Calculated properties

crystal; space group; theory; result
Y3Mg3CuAgAu; P-6; r²SCAN; "electrons per atom (filled shells, Y 4d) 2.3; band centre from the Fermi level (filled shells, Y 4d) -1.76 eV; electrons per atom (filled shells, Cu 3d) 9.8; band centre from the Fermi level (filled shells, Cu 3d) -3.12 eV; electrons per atom (filled shells, Ag 4d) 9.8; band centre from the Fermi level (filled shells, Ag 4d) -5.35 eV"
intermetallic Ba3CuAu3; Imm2; r²SCAN; "electrons per atom (filled shells, Ba 5p) 6.0; band centre from the Fermi level (filled shells, Ba 5p) -14.19 eV; electrons per atom (filled shells, Cu 3d) 9.9; band centre from the Fermi level (filled shells, Cu 3d) -2.62 eV; electrons per atom (filled shells, Au 5d) 9.8; band centre from the Fermi level (filled shells, Au 5d) -4.62 eV"
cesium copper manganese bromide (Cs3Cu2MnBr8); P-3m1; r²SCAN+U+rVV10; "electrons per atom (filled shells, Cs 5p) 6.0; band centre from the Fermi level (filled shells, Cs 5p) -7.68 eV; electrons per atom (filled shells, Cu 3d) 9.6; band centre from the Fermi level (filled shells, Cu 3d) -1.49 eV; electrons per atom (filled shells, Mn 3d) 5.2; band centre from the Fermi level (filled shells, Mn 3d) -4.28 eV"
TiNiSi-type LaPtSn; Pnma; r²SCAN; "electrons per atom (filled shells, La 5d) 2.1; band centre from the Fermi level (filled shells, La 5d) -2.49 eV; electrons per atom (filled shells, La 4f) 0.2; band centre from the Fermi level (filled shells, La 4f) -1.84 eV; electrons per atom (filled shells, Pt 5d) 9.0; band centre from the Fermi level (filled shells, Pt 5d) -3.28 eV"
NaLiMgCl4; Imma; r²SCAN; "electrons per atom (filled shells, Cl 3p) 5.8; band centre from the valence band top (filled shells, Cl 3p) -1.20 eV"
barium cerium thorium oxide (Ba2CeThO6); P21/c; r²SCAN; "electrons per atom (filled shells, Th 6d) 1.5; band centre from the valence band top (filled shells, Th 6d) -2.25 eV; electrons per atom (filled shells, Th 5f) 0.7; band centre from the valence band top (filled shells, Th 5f) -1.20 eV; electrons per atom (filled shells, O 2p) 4.9; band centre from the valence band top (filled shells, O 2p) -1.45 eV"
Ti5Al2Sn; I4/mcm; r²SCAN; "electrons per atom (filled shells, Ti 3d) 2.9; band centre from the Fermi level (filled shells, Ti 3d) -1.33 eV; electrons per atom (filled shells, Al 3p) 2.5; band centre from the Fermi level (filled shells, Al 3p) -2.38 eV; electrons per atom (filled shells, Sn 5s) 1.4; band centre from the Fermi level (filled shells, Sn 5s) -8.22 eV"
bismuth indium sulfide (BiInS2); C2/m; r²SCAN+rVV10; "electrons per atom (filled shells, In 5p) 1.6; electrons per atom (filled shells, S 3p) 4.7; band centre from the Fermi level (filled shells, S 3p) -3.40 eV"